the reaction cyclo[CCCHCHCH]* → CHCHCHCC* on Ni/Si-terminated NiSi(111); r²SCAN+rVV10//rev-vdW-DF2 (remark: the same calculation in rev-vdW-DF2 missed its lab check; the surface itself rearranges); activation barrier from the adsorbed reactant: 2.22 eV
amorphous indium gallium zinc oxide with an atomic ratio of In:Ga:Zn = 5:1:3, 12 non-hydroxyl O atoms (those within 4 Å of the defect) at interstitial H (charge -1; as a hydroxyl; nearest metals Zn at 2.7 Å, In at 2.8 Å, In at 2.8 Å, In at 2.8 Å and Zn at 2.9 Å); r2SCAN (remark: not checked against measurements; a learned potential made the glass; it may ionize in a larger cell; metals trap two of the electrons, and in HSE06 such forms are almost never as stable as charge +1; includes a lasting rearrangement of the glass; without the cell's charged background, about 0.2 eV higher per unit of positive charge); mean initial-state O 1s binding-energy shift (relative to the same atoms without the defect): 0.04 eV
gaseous H3PO4, name: phosphoric acid; B2GP-PLYP-D3(BJ)//ωB97X-D3(BJ); vertical ionization energy: 11.58 eV
reaction Ti(N(CH3)2)(NH)* → Ti(N(CH3)2)N* + H* on N/Ti-terminated TiN(100); harmonic transition-state theory on optB88-vdW//rev-vdW-DF2 (remark: the same calculation in rev-vdW-DF2 missed its lab check on barriers; the barrier may be too low, as DFT didn't follow the whole path); log10 of the forward rate constant in s⁻¹ (200 °C): 2.9; log10 of the forward rate constant in s⁻¹ (300 °C): 4.6; log10 of the forward rate constant in s⁻¹ (400 °C): 5.8; log10 of the backward rate constant in s⁻¹ (300 °C, per site at unit coverages): 11.4
gaseous Sn(NCO)4⁺, doublet, cation of: tetrakis(isocyanato)tin; ωB97X-D3(BJ); zero-point energy: 1.402 eV
W2N in I41/amd, randomly placed Al atoms on W sites, 3.1 per 100 lattice sites, or 5% of the W sites, atoms at rest, averaged over directions; LDA + Kubo-Greenwood on PBEsol geometries (remark: not checked against measurements); residual resistivity: 57.3 μΩ cm; residual resistivity per defect concentration: 18 μΩ cm per % of sites
host-network oxygen near the interface of a-InGaZnO4 covered by a-SiO2, 3.0 Å into the amorphous SiO2 from interface 2, total charge +1, reaction: O-H → H on another O, sought towards the channel's middle; r²SCAN + harmonic transition-state theory (remark: one path at one site in one model; only H's modes are counted; no tunnelling; not checked against measurements); kinetic isotope effect on the reverse rate, hydrogen over deuterium (at 125 °C): 3.7; kinetic isotope effect on the reverse rate, hydrogen over deuterium (at 400 °C): 2.3
pyridine adsorbed on a free monolayer of WS2, coverage 0.72 per nm², intact; r²SCAN+rVV10; net Bader charge on the adsorbate: 0.02 e; vacuum level shift on adsorption: -0.13 eV
C2H5(ads) → CH3CH(ads) + H(ads) on the Ru(10-11) surface; harmonic transition-state theory on RPBE//rev-vdW-DF2; log10 of the forward rate constant in s⁻¹ (200 °C): 11.2; log10 of the forward rate constant in s⁻¹ (300 °C): 11.5; log10 of the forward rate constant in s⁻¹ (400 °C): 11.8; log10 of the backward rate constant in s⁻¹ (300 °C, per site at unit coverages): 6.0
hexagonal osmium in #194, unsupported 4.97-nm-thick nanosheet with (0001) faces, made, 23 atomic layers; r2SCAN (remark: not checked against measurements); excess energy over the bulk crystal (0 K): 0.113 eV/atom; excess energy per nominal surface area (0 K): 3.19 J/m²
*CH3C + *O → *CH2C + *OH on Mo(111); rev-vdW-DF2; C-H distance in the transition state (breaking bond): 1.40 Å; H-O distance in the transition state (forming bond): 1.25 Å; magnitude of the transition state's imaginary frequency (rigid slab): 1538 cm-1; net Bader charge on the adsorbate in the transition state: -1.86 e; zero-point correction to the forward barrier: -0.13 eV
Si(100)-(2×1), with one OH and one H on each dimer, and every OH on the same side of the row, band of the Si-O stretch of OH bonded to Si (one mode per cell) at the reacting site before the step O-H* + MoO2Cl2 → O-MoO2Cl* + HCl, 1.2 nm² cell; PBEsol; mean length of the stretching bonds: 1.677 Å
one aluminum atom on free-standing monolayer 1H-MoSe2 with oxygen in place of one selenium of the upper face; r²SCAN+rVV10 (remark: this method missed its lab check); binding energy (at its deepest site, against the free atom, positive if bound): 2.36 eV; energy relative to the free atom (at the transition state for passing through): 0.52 eV; energy relative to bulk Al (at its deepest site): 1.37 eV; energy relative to bulk Al (at the transition state for passing through): 4.25 eV; energy relative to an adatom on the pristine sheet (at its deepest site): -1.00 eV; energy relative to an adatom on the pristine sheet (at the transition state for passing through): 1.88 eV
gas-phase dissociative electron attachment e⁻ + MoO2Cl(OMe) → MoOCl(OMe) + O⁻; CCSD(T)//ωB97X-D3(BJ) (remark: not checked against measurements; some of this molecule's thresholds have a large triples correction); thermochemical threshold energy at 0 K: 5.04 eV
rutile magnesium fluoride in #136, P-for-F substitution (P_{F}); DD-RSH-CAM (remark: a further charge may be stable); highest stable charge: 4 e; lowest stable charge: -2 e
alpha-alumina, Ge-for-Al substitution (Ge_{Al}), charge -3, Ge relaxed off the site, no free-carrier scattering, 1e20 defects/cm³; r²SCAN + T-matrix and Boltzmann transport (remark: this method missed its lab check on dopants that give free carriers; the defect's scattering is probably a little low); mean phonon-defect scattering rate from the force-constant change alone (2 THz): 4.8 ns⁻¹; mean phonon-defect scattering rate from the force-constant change alone (3 THz): 37 ns⁻¹; mean phonon-defect scattering rate from the force-constant change alone (4 THz): 170 ns⁻¹; mean phonon-defect scattering rate from the force-constant change alone (6 THz): 390 ns⁻¹; mean phonon-defect scattering rate from the force-constant change alone (8 THz): 280 ns⁻¹; mean phonon-defect scattering rate from the force-constant change alone (12 THz): 300 ns⁻¹